First-principles data

r²SCAN+rVV10 predicts that the point defect Se_Cl (site 2 of 2) in SnTl₂SrCl₆ in R3 (1/18 substitution) (remark: doubtful: it relaxed to a cell whose proportions differ from the given one's by over 8%) has a substitution energy E_sub of 2.37 eV.

r2SCAN predicts that the point defect P_O in SnLa₃O₂ in I4/mmm (1/10 substitution) has a substitution energy E_sub of 4.56 eV.

vdW-DF2 predicts that Ge substituting for Al (4-fold site) in Sr2Ag4ZnAl3 in P-4m2 (1 in 12) (remark: doubtful: it includes the strain energy of another functional's geometry) has a substitution energy E_sub of 0.19 eV.

PET-MAD-S 1.6 (machine-learned potential) predicts that the point defect Au_Rh in RhMnNb₆ in Pm3̄ (1/4 substitution) has a substitution energy E_sub of 0.84 eV.

r²SCAN+rVV10 gives the point defect Zn_Co in L21 AlCo₂Ta (1/16 substitution) (remark: doubtful: it includes the strain energy of another functional's geometry) a substitution energy E_sub of 1.40 eV.

PBEsol predicts that Al substituting for Zn in Ba3Zn2Sn2 in C2/m (1 in 8) has a substitution energy E_sub of 0.06 eV.

LDA gives the point defect Se_P (next to 1 B) in GaBPSb in Cm (1/6 substitution) (remark: doubtful: it includes the strain energy of another functional's geometry) a substitution energy E_sub of 0.97 eV.

HSE06 gives the point defect Ti_Ru in NaCl-type RuH (1/16 substitution) a substitution energy E_sub of -2.70 eV.

PBEsol predicts that the point defect Ga_Si in BC8 Si (1/64 substitution) has a substitution energy E_sub of 0.25 eV.

r2SCAN predicts that the point defect P_S in Zn₃MgSTe₃ in Amm2 (1/4 substitution) has a substitution energy E_sub of 1.73 eV.

HSE06 predicts that the point defect Si_Ga (site 7 of 7) in Ga₇P₄As₃ in Cm (1/14 substitution) (remark: doubtful) has a substitution energy E_sub of 1.82 eV.

PET-OMat-S (machine-learned potential) gives the point defect Pb_Ge (site 3 of 3) in Sr₄SiGe₃ in Pmm2 (1/12 substitution) a substitution energy E_sub of 0.43 eV.

vdW-DF-C09 predicts that Zn substituting for Cu (site 1 of 3) in AgCu3Al6 in P3m1 (1 in 12) (remark: doubtful: it includes the strain energy of another functional's geometry) has a substitution energy E_sub of 0.89 eV.

PBEsol predicts that the point defect P_Sb in MnFrSb in P4/nmm (1/8 substitution) has a substitution energy E_sub of -0.57 eV.

r2SCAN predicts that the point defect Pb_In (6-fold site) in Ga₂In₂S₃Te in Pm (1/8 substitution) has a substitution energy E_sub of 1.00 eV.

r2SCAN predicts that Zr substituting for Hf in ScHfPt4Al2 in P-6m2 (1 in 4) has a substitution energy E_sub of 0.01 eV.

PET-MAD-S 1.6 (machine-learned potential) predicts that Hf substituting for Ac in Na2AcBiSe4 in P2/m (1 in 4) has a substitution energy E_sub of 1.66 eV.

r²SCAN+rVV10+SOC gives the point defect Sn_Bi in Bi₃Y₄ in I4̄3d (1/12 substitution) (remark: doubtful: it includes the strain energy of another functional's geometry) a substitution energy E_sub of -0.06 eV.

rev-vdW-DF2 predicts that the point defect As_Si in hexagonal WSi₂ (1/18 substitution) (remark: doubtful: it includes the strain energy of another functional's geometry) has a substitution energy E_sub of 1.78 eV.

PET-OMat-S (machine-learned potential) gives Bi substituting for Te (site 1 of 3) in In4SSe2Te3 in Cm (1 in 9) (remark: doubtful: it includes the strain energy of another functional's geometry) a substitution energy E_sub of 0.97 eV.

PBEsol gives the point defect Y_Ba (10-fold site) in Ba₄OBr₆ in P6₃mc (1/16 substitution) a substitution energy E_sub of 2.53 eV.

HSE06 predicts that the point defect Pb_Sn in SnAg₂La in P6₃/mmc (1/8 substitution) has a substitution energy E_sub of 0.35 eV.

HSE06 predicts that the point defect Co_Ni (6-fold site) in Ni₇Ti₄Ge₆ in Im3̄m (1/14 substitution) (remark: doubtful: it includes the strain energy of another functional's geometry) has a substitution energy E_sub of 0.52 eV.

PBEsol predicts that Ag substituting for Ti in rock-salt TiC in Fm-3m (1 in 16) has a substitution energy E_sub of 7.26 eV.

r2SCAN gives Zr substituting for Ca in CaMgNiGe2 in I-4m2 (1 in 5) a substitution energy E_sub of 0.26 eV.

MACE-MPA-0 (machine-learned potential) gives the point defect Ce_Ba in orthorhombic perovskite TiBaO₃ (1/6 substitution) a substitution energy E_sub of -0.66 eV.

PBEsol gives the point defect Hf_Ta (next to 12 Co, 1 Ta and 3 W) in Co₈WTa₃ in P3m1 (1/9 substitution) a substitution energy E_sub of -0.15 eV.

r²SCAN+SOC gives Sn substituting for Al in Nb4Al3 in Cmmm (1 in 12) a substitution energy E_sub of 1.12 eV.

HSE06 gives the point defect Pd_Ga in α-Ga₂O₃ in R3̄c (1/16 substitution) a substitution energy E_sub of 4.79 eV.

r2SCAN gives the point defect P_As (site 1 of 3) in In₈N₃As₅ in Pmm2 (1/10 substitution) a substitution energy E_sub of 0.06 eV.

r2SCAN predicts that the point defect I_S (site 3 of 3) in hexagonal Ga₂S₃ in P6₁ (1/18 substitution) has a substitution energy E_sub of 1.87 eV.

PET-OMat-S (machine-learned potential) gives the point defect Ge_As (next to 3 Ir and 6 Zr) in IrZrAs in P31m (1/9 substitution) a substitution energy E_sub of 0.00 eV.